DFT results

Formula, Space group, Case, Functional, Remark, Result
cobalt aluminide (CoAl), "Pm-3m, No. 221", "freestanding nanowire (growth direction [111], diameter 1.47 nm), 74 atoms/cell, cell formula Al37Co37, 300 K, I ∥ wire axis", r2SCAN on rescaled PBEsol geometries, not checked against measurements; functionals differ widely on its moments; the k-mesh may miscount a channel, conductance in the ballistic limit (Fermi energy shifted by -0.2 eV) 11.2 G₀; conductance in the ballistic limit (Fermi energy shifted by -0.1 eV) 10.6 G₀; conductance in the ballistic limit (Fermi energy shifted by +0.1 eV) 9.37 G₀; conductance in the ballistic limit (Fermi energy shifted by +0.2 eV) 8.02 G₀
ordered Hf0.5Zr0.5O2, "Cmmm, No. 65", W_Zr defect, r2SCAN with HSE06 band edges, a charge may not be stable; the carriers may be the host's own; a further charge may be stable, minimum stable charge q_min -3 e
initially bare m-ZrO2(-111) after adsorption of 10.5 HBr/nm², -, 1.33 nm² slab cell, rev-vdW-DF2//r2SCAN+rVV10, "a rebuilt layer, which a real surface needn't reach", "vacuum level offset between the modified and unmodified surfaces (modified minus unmodified), referenced to the bulk-like region of the slab 0.52 eV"
boron nitride (BN), "F-43m, No. 216", "nearest-neighbor Be_B–C_N pair, charge -1, C3v symmetry, atom: the defect's C, with 3 B and 1 Be as neighbours", PBEsol at r2SCAN's lattice, -, largest wavenumber from the one-atom partial Hessian (rest of the lattice frozen) 974 cm^-1